Calculated properties

r2SCAN+rVV10 predicts that dimolybdenum pentasulfide (No. 12) has a crystal density of 4.38 g/cc, an energy above the convex hull of competing phases of 20 meV/atom and a cohesive energy of the solid of 4.74 eV per atom.

DFT (r2SCAN) gives MoSi2Ti (No. 8) a crystal density of 5.84 g/cc, an energy above the convex hull of competing phases of 61 meV/atom, a cohesive energy of the solid of 5.50 eV per atom and a Fermi-level density of states of 0.27 per eV per atom.

r2SCAN+rVV10 gives AsAu2PZr (No. 59) a crystal density of 11.07 g/cc, an energy above the convex hull of competing phases of 46 meV/atom, a cohesive energy of the solid of 4.63 eV per atom and a Fermi-level density of states of 0.29 per eV per atom.

r2SCAN+rVV10 predicts that Cu4I2O (No. 68) has a crystal density of 6.00 g/cc, an energy above the convex hull of competing phases of 165 meV/atom and a cohesive energy of the solid of 3.36 eV per atom.

DFT (r2SCAN) gives LaCuZrN2 (P3m1) a crystal density of 5.88 g/cc, an energy above the convex hull of competing phases of 414 meV/atom and a cohesive energy of the solid of 5.61 eV per atom.

DFT (r2SCAN) gives N4Si2Zr (No. 144) a crystal density of 3.99 g/cc, an energy above the convex hull of competing phases of 94 meV/atom and a cohesive energy of the solid of 6.25 eV per atom.

DFT (r2SCAN) gives AlCo4Fe2Ge (No. 38) a crystal density of 8.08 g/cc, an energy above the convex hull of competing phases of 34 meV/atom, a cohesive energy of the solid of 4.75 eV per atom and a Fermi-level density of states of 0.17 per eV per atom.

DFT (r2SCAN) gives AlCa3Sb4Sc (No. 161) a crystal density of 4.27 g/cc, an energy above the convex hull of competing phases of 103 meV/atom and a cohesive energy of the solid of 3.61 eV per atom.

r2SCAN+rVV10 predicts that CuGa2RhS5 (Cm) has a crystal density of 4.55 g/cc, an energy above the convex hull of competing phases of -3 meV/atom and a cohesive energy of the solid of 4.22 eV per atom.

DFT (r2SCAN) gives C4Mo2Ta3 (No. 164) a crystal density of 12.43 g/cc, a cohesive energy of the solid of 7.76 eV per atom and a Fermi-level density of states of 0.423 per eV per atom.

DFT (r2SCAN) predicts that CaRuSiSe5 (P212121) has a crystal density of 5.12 g/cc, an energy above the convex hull of competing phases of 212 meV/atom, a cohesive energy of the solid of 3.97 eV per atom and a Fermi-level density of states of 0.17 per eV per atom.

r2SCAN+U predicts that YFeSc2O6 (Pc) has a crystal density of 4.85 g/cc and an energy above the convex hull of competing phases of 54 meV/atom.

DFT (r2SCAN) predicts that Mo4N3TiVZr2 (No. 123) has a crystal density of 8.13 g/cc, an energy above the convex hull of competing phases of 60 meV/atom, a cohesive energy of the solid of 6.28 eV per atom and a Fermi-level density of states of 0.39 per eV per atom.

DFT (r2SCAN) gives CuHfF2 (I-4) a crystal density of 8.88 g/cc, an energy above the convex hull of competing phases of 148 meV/atom, a cohesive energy of the solid of 5.47 eV per atom and a Fermi-level density of states of 0.23 per eV per atom.

DFT (r2SCAN) gives Br3GeRb5Zn (No. 123) a crystal density of 3.13 g/cc, an energy above the convex hull of competing phases of 76 meV/atom, a cohesive energy of the solid of 2.50 eV per atom and a Fermi-level density of states of 0.13 per eV per atom.

r2SCAN+rVV10 predicts that F2Ge2S3 (No. 20) has a crystal density of 3.48 g/cc, an energy above the convex hull of competing phases of 12 meV/atom and a cohesive energy of the solid of 3.90 eV per atom.

DFT (r2SCAN) gives InMnSi (No. 129) a crystal density of 6.39 g/cc, an energy above the convex hull of competing phases of 166 meV/atom, a cohesive energy of the solid of 3.49 eV per atom and a Fermi-level density of states of 0.44 per eV per atom.

DFT (r2SCAN) gives Bi4Cu2Sn2Sr (No. 1) a crystal density of 7.93 g/cc, an energy above the convex hull of competing phases of 34 meV/atom, a cohesive energy of the solid of 3.01 eV per atom and a Fermi-level density of states of 0.20 per eV per atom.

DFT (r2SCAN) predicts that BMnOs2 (No. 160) has a crystal density of 15.32 g/cc, an energy above the convex hull of competing phases of 143 meV/atom, a cohesive energy of the solid of 6.51 eV per atom and a Fermi-level density of states of 0.48 per eV per atom.

DFT (r2SCAN) gives Al12La5 (No. 119) a crystal density of 4.10 g/cc, an energy above the convex hull of competing phases of 19 meV/atom, a cohesive energy of the solid of 4.19 eV per atom and a Fermi-level density of states of 0.50 per eV per atom.

DFT (r2SCAN) gives OSr2Te (No. 122) a crystal density of 4.60 g/cc and a cohesive energy of the solid of 4.52 eV per atom.

DFT (r2SCAN) gives Cl6Cs2InSb (No. 225) a crystal density of 3.39 g/cc, an energy above the convex hull of competing phases of 130 meV/atom and a cohesive energy of the solid of 2.97 eV per atom.

DFT-PBEsol gives Al2Co2CuNiZr2 (No. 160) a crystal density of 7.13 g/cc, an energy above the convex hull of competing phases of 53 meV/atom and a Fermi-level density of states of 0.76 per eV per atom.

DFT (r2SCAN) gives BiLi5O (No. 19) a crystal density of 3.96 g/cc, an energy above the convex hull of competing phases of 27 meV/atom and a cohesive energy of the solid of 3.04 eV per atom.